Compound & Symmetry & Theory & Result \\
\hline
HfRhPdGa & I$\bar{4}$m2 & DFT (r2SCAN) & total DOS at the Fermi energy calculated with SOC 0.13 per eV per atom \\
Pd$_{2}$RhSb & F$\bar{4}$3m & DFT (r2SCAN) & interband part of Im ε(ω) at a photon energy of 0.5 eV 44; interband part of Im ε(ω) at a photon energy of 0.75 eV 13; interband part of Im ε(ω) at a photon energy of 1 eV 17; interband part of Im ε(ω) at a photon energy of 1.25 eV 22; interband part of Im ε(ω) at a photon energy of 1.5 eV 23; interband part of Im ε(ω) at a photon energy of 2 eV 12 \\
Ho$_{6}$MnBi$_{2}$ & P$\bar{6}$2m & r2SCAN+rVV10 & Ho 5d orbital occupancy per atom 2.1; mean energy of the filled holmium 5d states measured from the Fermi level -1.79 eV; Mn 3d orbital occupancy per atom 5.5; mean energy of the filled manganese 3d states measured from the Fermi level -3.04 eV; Bi 6s orbital occupancy per atom 1.6; mean energy of the filled bismuth 6s states measured from the Fermi level -11.62 eV \\
CaLa$_{3}$Al$_{2}$ & Pmc2$_{1}$ & DFT (r2SCAN) & La 5d orbital occupancy per atom 2.3; mean energy of the filled lanthanum 5d states measured from the Fermi level -1.39 eV; La 4f orbital occupancy per atom 0.1; mean energy of the filled lanthanum 4f states measured from the Fermi level -0.87 eV; Al 3p orbital occupancy per atom 2.3; mean energy of the filled aluminum 3p states measured from the Fermi level -1.25 eV \\